hydroxylated m-ZrO2(-111) with 4.5 bridging OH/nm², HfCl4 adsorbed on a full inhibitor layer of bis(dimethylamino)dimethylsilane (bound by SiMe2(NMe2)2 + H* → SiC4H12N* + C2H7N; 2.3 per nm²), less one molecule per cell,, 1.33 nm² supercell
functional: rev-vdW-DF2//r2SCAN+rVV10
remark: not checked against measurements; includes a rearrangement of the surface
molecular E_ads, negative for exothermic adsorption: -2.75 eV